tetragonal silicon disulfide (I-42d, #122), Se replacing Si (SeSi), 1 out of 8
functional: rSCAN
remark: doubtful: it includes the strain energy of another functional's geometry
substitution energy: 4.32 eV

hexagonal Sn3AuNa2 (P63/mmc, #194), In replacing Na (InNa) (6-fold site), 1 out of 8
functional: r2SCAN
substitution energy: 1.22 eV

orthorhombic SnHfS2Te2 (Imma, #74), Bi replacing Te (BiTe), 1 out of 8
functional: PET-OMAD-S (machine-learned potential)
substitution energy: 0.70 eV

hexagonal BiSnTi4N2 (P-6m2, #187), Sb replacing Bi (SbBi), 1 out of 4
functional: rev-vdW-DF2
remark: doubtful: it includes the strain energy of another functional's geometry
substitution energy: -0.65 eV

Rb2Ag2ZrS2Se2 (C2), Ti substituting for Zr, 1 in 4
functional: r2SCAN
substitution energy: 0.44 eV

orthorhombic Cu2RbBr3 (Cmcm, #63), Se replacing Br (SeBr) (4-fold site), 1 out of 12
functional: SOGGA
remark: doubtful: it includes the strain energy of another functional's geometry
substitution energy: 0.61 eV

Ca2Rh3Zn (R-3m), Li substituting for Zn, 1 in 4
functional: r2SCAN+SOC
substitution energy: 0.96 eV

orthorhombic Ga8CuMg2 (Cmmm, #65), Zn replacing Ga (ZnGa) (site 2 of 3), 1 out of 24
functional: MACE-MPA-0 (machine-learned potential)
remark: doubtful
substitution energy: 0.05 eV

hexagonal Ir3Ca5O12 (P-62m, #189), Er replacing Ca (ErCa) (6-fold site), 1 out of 10
functional: r2SCAN
remark: doubtful
substitution energy: -3.29 eV

monoclinic Zn4Au2Mg3 (C2/m, #12), Li replacing Zn (LiZn) (next to 2 Au, 6 Mg and 2 Zn), 1 out of 16
functional: r2SCAN+SOC
remark: doubtful: it includes the strain energy of another functional's geometry
substitution energy: -0.17 eV

Y2TeSe (P4mm), I substituting for Te, 1 in 8
functional: r2SCAN
substitution energy: 1.21 eV

trigonal ordered CdSe0.5Te0.5 (P3m1, #156), S replacing Te (STe), 1 out of 9
functional: r2SCAN
substitution energy: -0.54 eV

tetragonal Zn4Pd4Ba3 (I-42m, #121), In replacing Zn (InZn), 1 out of 12
functional: optPBE-vdW
remark: doubtful: it includes the strain energy of another functional's geometry
substitution energy: -0.08 eV

orthorhombic Au4AgBa2Sb3 (C222, #21), Mg replacing Au (MgAu) (site 3 of 3), 1 out of 12
functional: HSE06
substitution energy: 0.33 eV

monoclinic WTa2Zr2C5 (C2/m, #12), Ti replacing Zr (TiZr), 1 out of 6
functional: PBEsol
substitution energy: 0.22 eV

orthorhombic ordered Ga0.375Al0.625P (Amm2, #38), Si replacing Ga (SiGa) (site 2 of 2), 1 out of 6
functional: PET-OMAD-S (machine-learned potential)
substitution energy: 0.36 eV

rhombohedral MoNbTa2C3 (R3m, #160), Zr replacing Ta (ZrTa) (3-fold site), 1 out of 8
functional: HSE06
substitution energy: -0.28 eV

monoclinic ordered In0.4Al0.6P (Cm, #8), Ga replacing Al (GaAl) (site 2 of 3), 1 out of 9
functional: r2SCAN
substitution energy: 0.50 eV

delafossite CuAlO2 (R-3m), Ru substituting for Al, 1 in 7
functional: optB88-vdW
remark: doubtful: it includes the strain energy of another functional's geometry
substitution energy: 6.33 eV

trigonal SnNiY (P31m, #157), In replacing Sn (InSn), 1 out of 9
functional: r2SCAN+rVV10+SOC
remark: doubtful: it includes the strain energy of another functional's geometry
substitution energy: 0.44 eV

hexagonal dihafnium sulfide (P63/mmc, #194), Cu replacing Hf (CuHf), 1 out of 16
functional: optB88-vdW
remark: doubtful: it includes the strain energy of another functional's geometry
substitution energy: 1.53 eV

PbCd4S3Se2 (C2/m), Mn substituting for Cd (next to 3 S and 3 Se), 1 in 12
functional: AM05
remark: doubtful: it includes the strain energy of another functional's geometry
substitution energy: 0.54 eV

tetragonal RhLaMgSi2 (I-4m2, #119), Al replacing Si (AlSi), 1 out of 10
functional: MACE-MPA-0 (machine-learned potential)
substitution energy: 0.65 eV

rhombohedral ordered SrMg0.5Zn0.5 (R3m, #160), Cu replacing Mg (CuMg), 1 out of 7
functional: PBEsol
substitution energy: -0.23 eV

orthorhombic Cd2GeAs4 (Pnma, #62), Cu replacing Cd (CuCd), 1 out of 8
functional: rMS-RPBEl
remark: doubtful: it includes the strain energy of another functional's geometry
substitution energy: 0.69 eV

Cd4Zn2S3Te3 (P1), Bi substituting for Cd (site 3 of 4), 1 in 8
functional: HSE06
substitution energy: 2.57 eV

hexagonal Al2Ag3Au3 (P-62m, #189), Hg replacing Au (HgAu), 1 out of 9
functional: HSE06
substitution energy: 0.93 eV

trigonal SnTiScN (P-3m1, #164), O replacing N (ON) (next to 6 Ti), 1 out of 8
functional: PBEsol
substitution energy: -0.98 eV

hexagonal CuSr (P63/mmc, #194), Pt replacing Cu (PtCu) (site 2 of 2), 1 out of 16
functional: PET-MAD-S 1.6 (machine-learned potential)
substitution energy: -1.85 eV

cubic Fe4VSc (F-43m, #216), W replacing Sc (W_Sc), 1 out of 4
functional: r2SCAN
remark: doubtful
substitution energy: 1.69 eV

Mg2MnCl6, O substituting for Cl (next to 1 Mg and 2 Mn) in a sheet, 1 in 18
functional: HSE06
remark: doubtful: it includes the strain energy of another functional's geometry
substitution energy: 1.09 eV

monoclinic In7N3P3As (Cm, #8), Zn replacing In (ZnIn) (site 3 of 7), 1 out of 14
functional: r2SCAN+SOC
remark: doubtful: it includes the strain energy of another functional's geometry
substitution energy: 0.38 eV